First-principles data

- surface reaction O₃(ads) → O₂(ads) + O(ads) on Cp-covered Ru(0001) (1.3 Cp nm⁻²), 1.59 nm² of surface per periodic cell: optB88-vdW//rev-vdW-DF2 (remark: the same calculation in rev-vdW-DF2 missed its lab check on clean surfaces' barriers; an adsorbed state may be short-lived; it may split as it lands; no saddle, as the path falls straight to the products; a reactant or product has no intact minimum; further bonds break past the saddle) proposed-path E_max relative to infinitely separated product adsorbates 3.20 eV